Computed values

Compound  Case  Functional  Remark  Result
CCCCC* dissociation into CCCC* and C* on the Al/Ir-terminated IrAl(110) surface  -  harmonic transition-state theory on rev-vdW-DF2  this method missed its lab check on barriers  log10 k_fwd (s⁻¹) at 200 °C -8.7; log10 k_fwd (s⁻¹) at 300 °C -5.0; log10 k_fwd (s⁻¹) at 400 °C -2.3; lg(k_rev/s⁻¹) at 300 °C, site-normalised, unit coverages -1.0
the reaction AlH2(hfac)* → AlH2* + hfac* on Ru(0001)  hfac: hexafluoroacetylacetonate  harmonic transition-state theory on optB88-vdW//rev-vdW-DF2  the same calculation in rev-vdW-DF2 missed its lab check on barriers  log10 k_fwd (s⁻¹) at 200 °C 0.2; log10 k_fwd (s⁻¹) at 300 °C 2.4; log10 k_fwd (s⁻¹) at 400 °C 4.0; lg(k_rev/s⁻¹) at 300 °C, site-normalised, unit coverages 10.6; log10 of the reactive sticking coefficient at 300 °C 0.0
the reaction Mo((CH3)3CN)2(N(CH3)2)2* + O* → Mo((CH3)3CN)2(CH3NCH2)(N(CH3)2)* + OH* on Mo(321)  -  harmonic transition-state theory on r²SCAN+rVV10//rev-vdW-DF2  the same calculation in rev-vdW-DF2 missed its lab check on barriers; only an estimate, as no saddle converged  log10 of the forward rate constant in s⁻¹ at 200 °C, per site at unit coverages 2.0; log10 of the forward rate constant in s⁻¹ at 300 °C, per site at unit coverages 3.7; log10 of the forward rate constant in s⁻¹ at 400 °C, per site at unit coverages 5.0; lg(k_rev/s⁻¹) at 300 °C, site-normalised, unit coverages -2.9
elementary step SiCl₂I₂* + * → SiCl₂I* + I* on tetragonal WSi₂(112) with Si termination  -  harmonic transition-state theory on rev-vdW-DF2  this method missed its lab check on barriers; an adsorbate has partly split  log10 k_fwd (s⁻¹) at 200 °C 11.1; log10 k_fwd (s⁻¹) at 300 °C 11.2; log10 k_fwd (s⁻¹) at 400 °C 11.3
the reaction RhCl(CO)2* → RhCl(CO)* + CO* on Rh(111) precovered with 6.0 NH per nm²  1.01 nm² cell  harmonic transition-state theory on RPBE//rev-vdW-DF2  the layer rearranges into a higher form than its reference, and a lower one may exist; may be too fast, as any rise to the separated fragments isn't counted  log10 k_fwd (s⁻¹) at 200 °C 8.7; log10 k_fwd (s⁻¹) at 300 °C 9.4; log10 k_fwd (s⁻¹) at 400 °C 10.0; log10 of the unblocked reaction probability per gas-surface encounter at 300 °C (no blocking by the layer) 0.0
surface reaction AlBr₂Cl_ads → AlBr₂_ads + Cl_ads on Al₃Sc(111), Al/Sc termination  -  harmonic transition-state theory on r²SCAN+rVV10//rev-vdW-DF2  the same calculation in rev-vdW-DF2 missed its lab check on barriers  log10 k_fwd (s⁻¹) at 200 °C 9.8; log10 k_fwd (s⁻¹) at 300 °C 10.3; log10 k_fwd (s⁻¹) at 400 °C 10.6; lg(k_rev/s⁻¹) at 300 °C, site-normalised, unit coverages 9.1; log10 of the reactive sticking coefficient at 300 °C 0.0
the reaction CH3CHCHC* → CH3CCHC* + H* on Ni/Si-terminated NiSi(010) (axes b < a < c)  -  harmonic transition-state theory on optB88-vdW//rev-vdW-DF2  the same calculation in rev-vdW-DF2 missed its lab check on barriers  log10 k_fwd (s⁻¹) at 200 °C 0.0; log10 k_fwd (s⁻¹) at 300 °C 2.3; log10 k_fwd (s⁻¹) at 400 °C 3.9; lg(k_rev/s⁻¹) at 300 °C, site-normalised, unit coverages 2.4
surface reaction CHCCHCHC_ads → CCHCHC_ads + CH_ads over Ni(111)  -  harmonic transition-state theory on optB88-vdW//rev-vdW-DF2  the same calculation in rev-vdW-DF2 missed its lab check on barriers  log10 k_fwd (s⁻¹) at 200 °C 0.7; log10 k_fwd (s⁻¹) at 300 °C 2.8; log10 k_fwd (s⁻¹) at 400 °C 4.3; lg(k_rev/s⁻¹) at 300 °C, site-normalised, unit coverages 6.4
scission of surface-bound AlH(CH₃) into surface-bound AlH and CH₃ on the Al/Ni termination of NiAl(110)  -  harmonic transition-state theory on r²SCAN+rVV10//rev-vdW-DF2  the same calculation in rev-vdW-DF2 missed its lab check on barriers  log10 k_fwd (s⁻¹) at 200 °C 0.5; log10 k_fwd (s⁻¹) at 300 °C 2.4; log10 k_fwd (s⁻¹) at 400 °C 3.8; lg(k_rev/s⁻¹) at 300 °C, site-normalised, unit coverages 10.3
reaction SiN(CH3)2* + H* → HN(CH3)2* + Si* on Si-terminated MnP-type RhSi(011) (axes b < a < c)  -  harmonic transition-state theory on optB88-vdW//rev-vdW-DF2  the same calculation in rev-vdW-DF2 missed its lab check on barriers; only an estimate, as no saddle converged  log10 of the forward rate constant in s⁻¹ at 200 °C, per site at unit coverages 4.5; log10 of the forward rate constant in s⁻¹ at 300 °C, per site at unit coverages 6.0; log10 of the forward rate constant in s⁻¹ at 400 °C, per site at unit coverages 7.1; lg(k_rev/s⁻¹) at 300 °C, site-normalised, unit coverages 4.7
the reaction Al(CH3)I2* → Al(CH3)I* + I* on Al-terminated θ-CuAl2(001)  -  harmonic transition-state theory on RPBE//rev-vdW-DF2  -  log10 k_fwd (s⁻¹) at 200 °C 10.5; log10 k_fwd (s⁻¹) at 300 °C 10.9; log10 k_fwd (s⁻¹) at 400 °C 11.2; lg(k_rev/s⁻¹) at 300 °C, site-normalised, unit coverages 11.2; log10 of the reactive sticking coefficient at 300 °C 0.0
CH₃NCNCH₂* dissociation to CH₃NCN* + CH₂* on CoSi₂(111)-Si  -  harmonic transition-state theory on r²SCAN+rVV10//rev-vdW-DF2  the same calculation in rev-vdW-DF2 missed its lab check on barriers  log10 k_fwd (s⁻¹) at 200 °C 3.6; log10 k_fwd (s⁻¹) at 300 °C 5.3; log10 k_fwd (s⁻¹) at 400 °C 6.4; lg(k_rev/s⁻¹) at 300 °C, site-normalised, unit coverages 1.4
the reaction BCl* → B* + Cl* on Co(0001)  -  harmonic transition-state theory on optB88-vdW//rev-vdW-DF2  the same calculation in rev-vdW-DF2 missed its lab check on barriers  log10 k_fwd (s⁻¹) at 200 °C 1.6; log10 k_fwd (s⁻¹) at 300 °C 3.5; log10 k_fwd (s⁻¹) at 400 °C 4.8; lg(k_rev/s⁻¹) at 300 °C, site-normalised, unit coverages 6.4
bond scission of adsorbed SiHOH that gives SiOH* and H* on tungsten (110)  -  harmonic transition-state theory on RPBE//rev-vdW-DF2  -  log10 k_fwd (s⁻¹) at 200 °C 12.8; log10 k_fwd (s⁻¹) at 300 °C 12.9; log10 k_fwd (s⁻¹) at 400 °C 12.9; lg(k_rev/s⁻¹) at 300 °C, site-normalised, unit coverages 9.2
the reaction TaH3* → TaH2* + H* on Si-terminated TaSi2(10-12)  -  harmonic transition-state theory on optB88-vdW//rev-vdW-DF2  the same calculation in rev-vdW-DF2 missed its lab check on barriers; the surface itself rearranges  log10 k_fwd (s⁻¹) at 200 °C 8.5; log10 k_fwd (s⁻¹) at 300 °C 9.3; log10 k_fwd (s⁻¹) at 400 °C 9.9; lg(k_rev/s⁻¹) at 300 °C, site-normalised, unit coverages 9.5
surface reaction MoO₂Br₂(a) → MoOBr₂(a) + O(a) on the Si termination of hexagonal MoSi₂(10-11)  -  harmonic transition-state theory on r²SCAN+rVV10//rev-vdW-DF2  the same calculation in rev-vdW-DF2 missed its lab check on barriers  log10 k_fwd (s⁻¹) at 200 °C 4.2; log10 k_fwd (s⁻¹) at 300 °C 5.7; log10 k_fwd (s⁻¹) at 400 °C 6.8; lg(k_rev/s⁻¹) at 300 °C, site-normalised, unit coverages 1.9; log10 of the reactive sticking coefficient at 300 °C 0.0